First-principles data

Calculations on the (103) facet of Y$_3$As$_2$S (Immm) with r2SCAN+rVV10 yield a vacuum work function of 3.00 eV.
With r2SCAN+rVV10, we obtain for ZrAgRbS$_3$ (P2$_1$/m) a magnetization M of 0.00 Bohr magnetons per atom.
Calculations on IrFe$_3$Sc$_2$ (R-3m) with r2SCAN+DMFT at 600 K with a fixed double counting yield a DMFT-calculated visible light transmission (VLT) through a 10 nm metal layer of 21 %, a PM-phase bandgap E$_g$ in the DMFT calculation of optical spectra of 0.0 eV, a ratio of DMFT to DFT optical spectral weight up to 0.5 eV of 100 %, a DMFT absorption coefficient at 5000 nm of 26.7 per μm, a R(5000 nm) from DMFT of 83 % and a solar absorptance α$_s$ of a planar surface (DMFT) of 34.7 %.
With DFT (r2SCAN), we obtain for Pt$_4$Ta$_3$ (I4/mmm) a formation energy per atom of -0.74 eV per atom.
With Boltzmann equation in r2SCAN+rVV10, with Bi's mass set to 74.9, we obtain for BiInSe3 (R3m) (temperature: 300, grain: 20, mass of: Bi, mass: 74.9) a directionally averaged κ$_L$ at 300 K from the r2SCAN phonon BTE with one element's mass altered of 1.08 W m⁻¹ K⁻¹, a phonon thermal conductivity κ$_{ph}$ in the highest-κ direction at 300 K, from the Boltzmann equation with r2SCAN and a modified mass for one element of 1.35 W m⁻¹ K⁻¹, a lattice thermal conductivity along the least conductive direction at 300 K (BTE, r2SCAN, one element's atomic mass modified) of 0.54 W m⁻¹ K⁻¹, a r2SCAN-BTE phonon thermal conductivity anisotropy factor (highest/lowest direction) at 300 K after changing the atomic mass of one element of 2.49, an orientationally averaged lattice thermal conductivity κ$_l$ at 300 K with monoisotopic elements and mass substitution on one species (Peierls–Boltzmann equation, r2SCAN) of 1.09 W m⁻¹ K⁻¹ and an average frequency-normalised phonon broadening at 300 K from Boltzmann transport in r2SCAN with a modified mass for one element of 4.72 %.
With ensemble Monte Carlo (on r2SCAN's valleys corrected by HSE06), we obtain for Zn2SiTe4 (I-42m) a relative decrease in electron velocity between the peak-velocity field and twice that field of 17 %, an electron peak velocity v$_{peak}$ of 0.51 10⁷ cm/s, an E-field to attain 90% of max. electron velocity of 55 kV/cm, an electron drift mobility in the field direction from Monte Carlo simulation of 120 cm²/Vs, an average electron energy at 100 kV/cm of 0.153 eV and a mean electron velocity over the first 50 nm of travel (E = 100 kV/cm) of 0.59 10⁷ cm/s.
Calculations on MgSb$_2$ (Immm) with r2SCAN+rVV10 yield a G of 27 GPa and a Young's modulus of elasticity of 71 GPa.
Calculations on CdAg$_2$GeTe$_2$S$_2$ (C2) with DFT (r2SCAN) yield a mean sound velocity (Debye average) of 1.83 km s⁻¹, a maximum speed of sound in any direction of 3.74 km s⁻¹, a minimum acoustic velocity v$_{min}$ over all propagation directions of 1.27 km s⁻¹, a characteristic acoustic impedance of the polycrystalline material of 19.3 MRayl and a Cahill's glass limit of the phonon thermal conductivity at 300 K of 0.40 W m⁻¹ K⁻¹.